## Ca2Pd4ZnSb3 [P-4m2, #115]
AM05 results
near-Fermi-level density of states (DOS, window half-width ≈ 0.4 eV): 0.427 states/eV per atom

## MgCu2In [P63/mmc], neutral Mg-on-Cu antisite, 32-atom cell
r²SCAN results
near-Fermi-level density of states (DOS, window half-width ≈ 0.4 eV): 0.269 states/eV per atom

## Mg4Rh7As6 [Im-3m, #229], neutral Mg antisite on the As site (MgAs), supercell size: 34 atoms, reference: pure elements
MACE-MPA-0 (machine-learned potential) results
E_form: 0.92 eV

## Sc9NbGe6 [P-31m, #162], dopants on mutually distant sites
HSE12s results
remark: doubtful: the average over energy may be far from the value at the Fermi level itself, and can even change the other way
near-Fermi-level density of states (DOS, window half-width ≈ 0.4 eV): 0.478 states/eV per atom

## Y3RuO7 [C2221, #20]
r²SCAN results
remark: not the ground state
lattice constant a: 7.411 angstrom
unit cell dimension b: 10.41 angstrom
unit cell dimension c: 7.364 angstrom

## (11-20)-oriented In3GaP2Sb2 surface [R3m, #160], 10.8 Å slab
r2SCAN+D3(BJ)-ATM results
CBM depth below vacuum: 3.96 eV

## In3GaSe2S2 [Cm, #8], neutral interstitial S (S_i), 24-atom supercell
LDA results
theoretical largest Eg near the Fermi energy: 1.081 eV
theoretical E_LUMO − E_HOMO: 1.081 eV

## LaNi2Ga [R-3m], (10-10) surface, 12.0 Å film
HSEsol results
work function φ: 3.63 eV

## CoIn6 [P4/mmm, #123], Ga on the In site (GaIn) (site 1 of 3), sublattice concentration 1/24
LDA results
near-Fermi-level density of states (DOS, window half-width ≈ 0.4 eV): 0.617 states/eV per atom

## KAgO2 [Pmmm, #47], neutral missing Ag atom (VAg), 32-atom supercell
mTASK results
theoretical E_LUMO − E_HOMO: 0.413 eV

## Hf2TaS4Se2 [P-3m1, #164], As on the S site (AsS) (site 2 of 2), sublattice concentration 1/16
optPBE-vdW results
near-Fermi-level density of states (DOS, window half-width ≈ 0.4 eV): 0.282 states/eV per atom

## HfZrMoRh [P4mm], Pd substituting for Rh, 1 in 8
GGA-PBEsol results
substitution energy: 0.18 eV

## MoRu3Si2 [P4/mmm], (110) surface, 8.1 Å film
r²SCAN results
surface energy per unit area: 2.31 J/m²

## (010)-oriented K5H3F2 surface [C2/m, #12], 3.8 Å slab
HSE results
theoretical lowest direct band-gap energy E_dir: 3.465 eV

## ZnAuAg3 [Cm, #8]
HSE12s results
theoretical VBM–CBM gap: 0.00 eV

## Y4PoTe3 [Pm-3m, #221]
PET-MAD-S 1.6 (machine-learned potential) results
remark: doubtful: the cell and its end members may not have kept one structure
enthalpy of mixing ΔH_mix from the Fm-3m end members YPo and YTe: 9.364 meV/atom

## La3Pt2NiZnSn2 [Amm2, #38]
r²SCAN results
near-Fermi-level density of states (DOS, window half-width ≈ 0.2 eV): 0.608 states/eV per atom

## Sc3ZrPd12 [P4/mmm], neutral Pd vacancy (site 4 of 5), 32-atom cell
r²SCAN results
average displacement of first-nearest-neighbor atoms away from the defect site: -0.028 angstrom
greatest distance moved by any host atom: 0.057 angstrom

## Mg4ZnS3Se2 [Cm, #8]
GGA-PBEsol results
atomic volume: 23.2 Å³ per atom

## RhCo3Ni2Al6 [Fmmm, #69], Ag on the Ni site (AgNi), sublattice concentration 1/4
r²SCAN results
lattice constant a: 5.818 angstrom
unit cell dimension b: 5.820 angstrom
unit cell dimension c: 17.48 angstrom
⟨d⟩ from the doped site to its 8 NNs: 2.606 angstrom
relative change in volume per atom: 3.394 %

## MoPt2Ag [P4/mmm, #123], neutral Pt antisite on the Mo site (PtMo), 32-atom supercell
GGA-PBEsol results
near-Fermi-level density of states (DOS, window half-width ≈ 0.4 eV): 0.583 states/eV per atom

## (11-20)-oriented Sc2TeS surface [R3m, #160], 7.5 Å slab
GGA-PBEsol results
surface energy per unit area: 1.09 J/m²

## double perovskite Sr2IrCuO6
GGA-PBEsol results
remark: not the ground state
magnetization M: 0.31 μB per atom

## Hf2TiNbN4 [I-4m2, #119]
r²SCAN results
near-Fermi-level density of states (DOS, window half-width ≈ 0.4 eV): 0.419 states/eV per atom

## ZrTa7Al4C4 [Cm, #8]
SevenNet-0 (machine-learned potential) results
transverse elastic wave velocity in the polycrystal: 2.250 km/s
Debye temperature from elastic wave velocities: 306.1 K

## HfVGa, (100) thin film, film thickness ~9 Å, plane indexed on the ordered lattice
HSE12s results
near-Fermi-level density of states (DOS, window half-width ≈ 0.2 eV): 0.693 states/eV per atom

## Ti4CrWGa4 [P4/m, #83]
TPSS results
remark: doubtful: it includes the strain energy of another functional's geometry
enthalpy of mixing ΔH_mix from the P4/mbm end members Ti2CrGa2 and Ti2WGa2: -21.90 meV/atom

## HgTl2SnI4 [C2/m], (010) surface, 4.6 Å film
HSE results
theoretical VBM–CBM gap: 3.00 eV

## YScO3 (yttrium orthoscandate) [R3, #146], Ti on the Sc site (TiSc) (site 2 of 2), sublattice concentration 1/8
HSE results
lattice constant a: 5.640 angstrom
unit cell dimension c: 14.70 angstrom
⟨d⟩ from the doped site to its 6 NNs: 2.098 angstrom
relative change in volume per atom: -0.450 %

## Hg2As3Br [C2/c], (100) surface, 8.0 Å film
r²SCAN results
mean NN distance: 2.480 angstrom
distance between the top and bottom atomic planes of the slab: 6.358 angstrom
minimum distance between any two atoms: 2.440 angstrom

## Pt12GaPbAl2 [I4/mmm, #139]
GGA-PBEsol results
longitudinal acoustic velocity (polycrystalline average): 4.366 km/s
transverse elastic wave velocity in the polycrystal: 2.132 km/s
Debye temperature from elastic wave velocities: 288.0 K

## LaCo4B4 [P42/n], Lu substituting for La, 1 in 4
GGA-PBEsol results
near-Fermi-level density of states (DOS, window half-width ≈ 0.4 eV): 0.527 states/eV per atom